With harmonic transition-state theory on optB88-vdW//rev-vdW-DF2, we obtain for the reaction RhH(PF3)3* → RhH(PF3)2* + PF3* on Al/Rh-terminated RhAl(110) (remark: the same calculation in rev-vdW-DF2 missed its lab check on barriers) a log10 of the forward rate constant in s⁻¹ (200 °C) of 5.7, a log10 of the forward rate constant in s⁻¹ (300 °C) of 7.0, a log10 of the forward rate constant in s⁻¹ (400 °C) of 7.9 and a log10 of the backward rate constant in s⁻¹ (300 °C, per site at unit coverages) of 1.1. Calculations on a surface O atom (bonded to Si, and to Hf of the adsorbate; 0.7 Å below the adsorbate-free surface's top heavy atom) beside reacted HfI4 (split into HfI3 (on O) and I (on Si)) on SiO2 (amorphous, Si-CH3 coverage 4.1 nm⁻²) (surface coverage 0.69 nm⁻²) with r²SCAN+rVV10 (remark: one small patch, and a learned potential made the glass; other products may be lower) yield a bond length O-Si of 1.64 Å and a bond length O-Hf (to the adsorbate) of 1.90 Å.